Simulation summary

## V-Fe-Pd compound VFePd14 in P4/mmm, #123
r²SCAN results
Vzz at the V nucleus: -0.86 ×10²¹ V/m²
ηQ(V): 0.00
magnitude of e²qQ/h at the V site: 1.08 MHz
highest ν_NQR(V): 0.232 MHz
Vzz at the Fe nucleus: -2.07 ×10²¹ V/m²
ηQ(Fe): 0.00

## Zr-Ti compound Zr4Ti3 in P63/m, #176
r²SCAN results
number of interstitial electrons per formula unit: 0.03

## Ba2YFe3O8 (barium yttrium iron oxide) in P4/mmm, #123
r²SCAN + spin-orbit coupling results
magnetic anisotropy energy density: -0.57 MJ/m³
E_MCA: -0.22 meV per magnetic atom

## Hg3HfTe2F6 in P-3m1
r²SCAN+rVV10 results
Vzz at the Hg nucleus: -63.7 ×10²¹ V/m²
ηQ(Hg): 0.25
magnitude of e²qQ/h at the Hg site: 597 MHz
highest ν_NQR(Hg): 301 MHz
Vzz at the Hf nucleus: 8.64 ×10²¹ V/m²

## La-Ir-Au-Al compound LaIrAuAl5 in Imm2, #44
r²SCAN results
Vzz at the Au nucleus: -3.92 ×10²¹ V/m²
ηQ(Au): 0.27

## Ti-V-Ir compound Ti3VIr2 in P-3m1, #164
r²SCAN results
magnitude of e²qQ/h at the Ir site: 32.2 MHz
highest ν_NQR(Ir): 16.1 MHz

## MgCoP4O12 in C2/c, #15, T/K = 300
r²SCAN+U results
phononic part of the thermal conductivity: 2.7 W/(m·K)
κL (isotopically pure): 2.7 W/(m·K)
lattice thermal conductivity at a grain size of 100 nm: 2.2 W/(m·K)
lattice thermal diffusivity (D_lat): 1.2 mm²/s
anharmonic linewidth/frequency (heat-capacity-weighted, %): 1.8

## BiSb3Te6 in R-3m, #166
HSE06 + spin-orbit coupling results
Seebeck coefficient along a at zero doping and T = 300 K: 4 uV/K
Seebeck coefficient along a at zero doping and T = 600 K: 18 uV/K
Seebeck coefficient along a at zero doping and T = 900 K: 14 uV/K

## KPuO2(CO3) in P63/mmc, #194, T/K = 300
r²SCAN results
percentage contribution of four-phonon processes to the scattering of heat-carrying phonons: 13
coherences' conductivity κC as a percentage of total lattice thermal conductivity: 6

## CaAlSiN3 in P21, #4
r²SCAN results
remark: signs depend on the cell's orientation
electrooptic constant r12: 0.36 pm/V
electrooptic constant r61: 0.24 pm/V

## CsAgNpSe3 (cesium silver neptunium selenide) in Cmcm, #63
r²SCAN+rVV10 shifted to the HSE06 gap results
linear absorption coefficient (direct transitions, 589 nm): 10 per μm

## Pd7AuSb2 (palladium gold antimonide) in I4/mmm, #139
r²SCAN results
Vzz at the Au nucleus: 1.50 ×10²¹ V/m²
ηQ(Au): 0.00
magnitude of e²qQ/h at the Au site: 19.8 MHz
highest ν_NQR(Au): 9.92 MHz

## GaAlO3 (gallium aluminum oxide) in Pna21, #33, point defect Al_i
r²SCAN with HSE06 band edges results
remark: further charges may be stable
unpaired electron count at charge +3: 0.00
unpaired electron count at charge +2: 1

## Sr3PdIn in C2/m
r²SCAN results
magnitude of e²qQ/h at the In site: 213 MHz
highest ν_NQR(In): 34.8 MHz

## Hf-Cr-Al compound HfCr2Al5 in I4/mmm, #139
r²SCAN results
Vzz at the Hf nucleus: 0.15 ×10²¹ V/m²
ηQ(Hf): 0.00
magnitude of e²qQ/h at the Hf site: 12.1 MHz
highest ν_NQR(Hf): 2.58 MHz

## ordered Ba0.5Ca0.5O in Pnma, #62, point defect Mn_Ca, growth conditions giving the lowest defect formation energy
r²SCAN with HSE06 band edges results
formation energy for EF in the middle of the band gap: 0.04 eV

## Zn2GaO2N in Cmc21, #36, point defect Vac_Ga
r²SCAN with HSE06 band edges results
(3+/1+) defect level above the top of the valence band: 0.96 eV
(3+/1+) defect level below the bottom of the conduction band: 1.68 eV

## ordered AgAlSe0.5S1.5 in C2, #5, point defect Vac_Al
HSE results
(1-/2-) defect level above the top of the valence band: 1.72 eV
(1-/2-) defect level below the bottom of the conduction band: 1.19 eV

## Cs2As3 (cesium arsenide) in Fmmm, #69
r²SCAN+rVV10 shifted to the HSE06 gap results
linear absorption coefficient (direct transitions, 589 nm): 26 per μm

## MgCu2(111) contact to CaAgAs(10-10)
r²SCAN+rVV10 with HSE06 band edges results
remark: this method failed a lab check: a barrier's change between two metals on one substrate
Schottky barrier Φn: 0.12 eV
Schottky barrier Φp: -0.06 eV

## Sr2TiTaO6 (strontium titanium tantalum oxide) in P4/mmm, #123
r²SCAN+U results
energy above hull (E_hull): 26 meV atom⁻¹

## AuGeTe in Pca21
r²SCAN results
Vzz at the Au nucleus: 4.04 ×10²¹ V/m²
ηQ(Au): 0.79
magnitude of e²qQ/h at the Au site: 53.4 MHz
highest ν_NQR(Au): 29.4 MHz

## Cs3Er2NpS6 (cesium erbium neptunium sulfide) in C2/m, #12
r²SCAN+rVV10 results
abs(ms) on Np (SOC, no 4f moments): 3.49 μB

## V-Cr-Pd compound VCrPd4 in P4/mmm, #123
r²SCAN results
plasma energy ħω_p: 3.51 eV
figure of merit ρ0λ: 13.4 ×10⁻¹⁶ Ω m²
minimum plasma frequency: 2.17 eV
maximum plasma energy ħω_p: 4.02 eV
resistivity scaling figure of merit ρλ for the best axis: 10.6 ×10⁻¹⁶ Ω m²